r2SCAN gives the (Sn(Ga)–v(As)) defect complex in zinc-blende GaAs [F-43m] (remark: Sn_Ga–v_As(-1) can rearrange into a lower defect; Sn_Ga–v_As can rearrange into a lower defect) a (0/-) defect level above the top of the valence band of 0.56 eV.

r2SCAN+rVV10 with HSE06 band edges gives an O(As) center in Ag1 Al3 As2 Te2 [P-4m2] (in the growth limit that most favours this defect) an energy of defect formation with the Fermi level at the gap centre of 2.83 eV.

r2SCAN+rVV10 with HSE06 band edges gives an O(S) center in Ga1 S1 [P-6m2] (Wyckoff 2i, x = 2/3, y = 1/3, z = 0.15, growth conditions giving the defect its lowest formation energy) an E_form at the VBM (q = 0) of 0.70 eV and an E_form at the VBM (q = -1) of 3.20 eV.

HSE06 predicts that the (001) surface plane of Cu1 O3 Si1 [Pmma] (outermost layer O (out of SiO), subsurface Si (out of SiO) and 2 O, from the bulk band edges) has an electron affinity (EA) of 3.84 eV.

HSE06 gives P on Si's site in Ba4MgSi2N6 [Fddd] a (+/0) defect level above the top of the valence band of 2.53 eV and a (+/0) defect level below the bottom of the conduction band of 0.02 eV.

HSE06 predicts that the (01-11) surface of Ce2N2Se [P-3m1] (ending in N over Ce, from the bulk band edges) has an electron affinity (EA) of 3.42 eV.

HSE06 predicts that the (20-3) surface plane of Cd1 Cl2 O2 Pb2 [C2/m] (outermost layer Cl, subsurface Pb, Cd and O, from the bulk band edges) has an ionisation energy of 6.64 eV.

r2SCAN predicts that the (100) surface plane of Ga1 Rh1 Ru1 Ti1 [F-43m] (outermost layer RuRh, subsurface TiGa and, on the other side, outermost layer TiGa, subsurface RuRh) has an averaged surface energy E_surf of 2.89 J/m² and a mean surface stress (f_xx + f_yy)/2 (tension positive) of 3.2 N/m.

r2SCAN with HSE06 band edges predicts that a C(O) center in beta-AgVO₃ [Cm] (Wyckoff position 2a (0.43, 0, 0.85)) has a ZPL of the conduction-band-to-defect transition (initial charge state +2) of 1.46 eV, an E_rel (e⁻ capture at q = +2) of 0.43 eV, a mean energy of the phonons coupled to electron capture by a center of charge +2 of 61 meV, a Huang–Rhys factor (lower bound) for electron capture in the +2 charge state of 7.1, a configuration-coordinate crossing-point barrier for electron capture by the +2 charge state of 0.60 eV and a luminescence peak if a centre of charge +2 captures an electron radiatively of 1.02 eV.

HSE06 predicts that the (100) surface plane of Cd1 Mg2 S2 Se1 [Cmc2₁] (outermost layer MgS, subsurface MgS, from the bulk band edges) has an ionisation energy of 6.94 eV.

r2SCAN+rVV10 with HSE06 band edges gives a Li(Cd) center in Cd4 Te5 Zn1 [R3m] (Wyckoff 3a (0, 0, 0.4), at the chemical potential limit that most favors the defect) (remark: further charges may be stable) an energy of defect formation with the Fermi level at the gap centre of 0.10 eV.

r2SCAN with HSE06 band edges predicts that Bi6 O18 Te1 Ti3 [P1] has a p-type doping limit above the VBM of 1.84 eV and an n-type doping limit (E_CBM − E_F) of 1.47 eV.